Within r²SCAN, monoclinic CaPd₂Si₃ in C2/m, No. 12 is found to have a lightness in the CIE L*a*b* color space of 79, a CIE 1976 a* coordinate of -1, a colour coordinate b* of 7 and a metric chroma C*ab of 7.
Within r²SCAN, tetragonal Hf₂Rh₂Sn in P4/mbm, No. 127 is found to have a lightness in the CIE L*a*b* color space of 75, a CIE 1976 a* coordinate of 0.00, a colour coordinate b* of 0.00 and a metric chroma C*ab of 0.00.
cubic LaYCuAg in F4̄3m, No. 216 was studied in r²SCAN, where its lightness in the CIE L*a*b* color space equals 69, its CIE 1976 a* coordinate equals 19, its colour coordinate b* equals -7 and its metric chroma C*ab equals 21.
tetragonal Nb₂RuPd in P4/mmm, No. 123 was studied in r²SCAN, where its lightness in the CIE L*a*b* color space equals 84, its CIE 1976 a* coordinate equals 0.00, its colour coordinate b* equals 2 and its metric chroma C*ab equals 2.
tetragonal Sr₂Sb in I4/mmm, No. 139 was studied in r²SCAN+rVV10, where its lightness in the CIE L*a*b* color space equals 63, its CIE 1976 a* coordinate equals -1, its colour coordinate b* equals -13 and its metric chroma C*ab equals 13.
tetragonal Pd₂AuBi₂ in P4/mbm, No. 127 was studied in r²SCAN, where its lightness in the CIE L*a*b* color space equals 82, its CIE 1976 a* coordinate equals 1, its colour coordinate b* equals 0.00 and its metric chroma C*ab equals 1.
tetragonal La₂PtGa₁₀ in I4/mmm, No. 139 was studied in r²SCAN, where its lightness in the CIE L*a*b* color space equals 82, its CIE 1976 a* coordinate equals 1, its colour coordinate b* equals 1 and its metric chroma C*ab equals 1.
TaNbAu in P21/m was studied in r²SCAN, where its lightness in the CIE L*a*b* color space equals 80, its CIE 1976 a* coordinate equals 1, its colour coordinate b* equals 3 and its metric chroma C*ab equals 3.
LaHfZn17 in R3m was studied in r²SCAN, where its lightness in the CIE L*a*b* color space equals 83, its CIE 1976 a* coordinate equals 1, its colour coordinate b* equals -4 and its metric chroma C*ab equals 4.
Within r²SCAN, tetragonal CaFe₂P₂ in I4/mmm, No. 139 is found to have a lightness in the CIE L*a*b* color space of 77, a CIE 1976 a* coordinate of -3, a colour coordinate b* of 9 and a metric chroma C*ab of 9.
Within r²SCAN, rhombohedral La₂FeRu₃ in R3̄m, No. 166 is found to have a lightness in the CIE L*a*b* color space of 82, a CIE 1976 a* coordinate of 3, a colour coordinate b* of 4 and a metric chroma C*ab of 5.
tetragonal NbCuGe₂ in P4/nmm, No. 129 was studied in r²SCAN, where its lightness in the CIE L*a*b* color space equals 79, its CIE 1976 a* coordinate equals 0.00, its colour coordinate b* equals 1 and its metric chroma C*ab equals 1.
orthorhombic Sr₃In₃Ga₈ in Immm, No. 71 was studied in r²SCAN, where its lightness in the CIE L*a*b* color space equals 83, its CIE 1976 a* coordinate equals 1, its colour coordinate b* equals -1 and its metric chroma C*ab equals 1.
orthorhombic Zr₆Ru₅Pt in Immm, No. 71 was studied in r²SCAN, where its lightness in the CIE L*a*b* color space equals 74, its CIE 1976 a* coordinate equals 4, its colour coordinate b* equals 1 and its metric chroma C*ab equals 4.
Within r²SCAN, BaNi2SbAs in P4/nmm is found to have a lightness in the CIE L*a*b* color space of 65, a CIE 1976 a* coordinate of 11, a colour coordinate b* of 4 and a metric chroma C*ab of 12.
tetragonal Sr₂PdPt₃Zn₄ in P4̄m2, No. 115 was studied in r²SCAN, where its lightness in the CIE L*a*b* color space equals 83, its CIE 1976 a* coordinate equals 0.00, its colour coordinate b* equals 10 and its metric chroma C*ab equals 10.
Within r²SCAN, tetragonal ZnIn₁₄Sn in P4/mmm, No. 123 is found to have a lightness in the CIE L*a*b* color space of 96, a CIE 1976 a* coordinate of 0.00, a colour coordinate b* of 0.00 and a metric chroma C*ab of 0.00.
tetragonal Y₃Rh₂Cu in P4/mmm, No. 123 was studied in r²SCAN, where its lightness in the CIE L*a*b* color space equals 74, its CIE 1976 a* coordinate equals 4, its colour coordinate b* equals 10 and its metric chroma C*ab equals 11.
hexagonal MgRh₆SiP₃ in P6̄m2, No. 187 was studied in r²SCAN, where its lightness in the CIE L*a*b* color space equals 75, its CIE 1976 a* coordinate equals 0.00, its colour coordinate b* equals 3 and its metric chroma C*ab equals 3.
Within r²SCAN, orthorhombic ScAuZn₃ in Imm2, No. 44 is found to have a lightness in the CIE L*a*b* color space of 79, a CIE 1976 a* coordinate of 3, a colour coordinate b* of -3 and a metric chroma C*ab of 4.
Within r²SCAN, orthorhombic SrIr₂Ga₅ in Immm, No. 71 is found to have a lightness in the CIE L*a*b* color space of 79, a CIE 1976 a* coordinate of -1, a colour coordinate b* of -1 and a metric chroma C*ab of 1.
Within r²SCAN, Ca3Pt3In in Cmcm is found to have a lightness in the CIE L*a*b* color space of 74, a CIE 1976 a* coordinate of 6, a colour coordinate b* of 6 and a metric chroma C*ab of 9.
tetragonal LaIrAl₅ in P4/mmm, No. 123 was studied in r²SCAN, where its lightness in the CIE L*a*b* color space equals 75, its CIE 1976 a* coordinate equals 2, its colour coordinate b* equals 2 and its metric chroma C*ab equals 3.
Within r²SCAN, rhombohedral Sr₂Pd₆SnP in R3̄m, No. 166 is found to have a lightness in the CIE L*a*b* color space of 77, a CIE 1976 a* coordinate of 1, a colour coordinate b* of 5 and a metric chroma C*ab of 5.
tetragonal NbW₅Mo₂ in I4/mmm, No. 139 was studied in r²SCAN, where its lightness in the CIE L*a*b* color space equals 80, its CIE 1976 a* coordinate equals 1, its colour coordinate b* equals 2 and its metric chroma C*ab equals 2.
Pd12Cu3Ag in P4/mmm was studied in r²SCAN, where its lightness in the CIE L*a*b* color space equals 85, its CIE 1976 a* coordinate equals 1, its colour coordinate b* equals 2 and its metric chroma C*ab equals 2.
tetragonal Mg₂Bi in I4/mmm, No. 139 was studied in r²SCAN, where its lightness in the CIE L*a*b* color space equals 79, its CIE 1976 a* coordinate equals 2, its colour coordinate b* equals -1 and its metric chroma C*ab equals 3.
Within r²SCAN, tetragonal MgRuBi in I4/mmm, No. 139 is found to have a lightness in the CIE L*a*b* color space of 75, a CIE 1976 a* coordinate of 1, a colour coordinate b* of 6 and a metric chroma C*ab of 6.
tetragonal Y₂RhZn in P4/mmm, No. 123 was studied in r²SCAN, where its lightness in the CIE L*a*b* color space equals 72, its CIE 1976 a* coordinate equals 5, its colour coordinate b* equals 0.00 and its metric chroma C*ab equals 5.
Within r²SCAN, tetragonal La₂AuAl₇ in P4̄m2, No. 115 is found to have a lightness in the CIE L*a*b* color space of 83, a CIE 1976 a* coordinate of 0.00, a colour coordinate b* of 4 and a metric chroma C*ab of 4.
Within r²SCAN, tetragonal RaHg₄ in I4/mmm, No. 139 is found to have a lightness in the CIE L*a*b* color space of 83, a CIE 1976 a* coordinate of -1, a colour coordinate b* of 6 and a metric chroma C*ab of 6.
Within r²SCAN, orthorhombic MgRuSi₂ in Cmcm, No. 63 is found to have a lightness in the CIE L*a*b* color space of 72, a CIE 1976 a* coordinate of 1, a colour coordinate b* of -3 and a metric chroma C*ab of 3.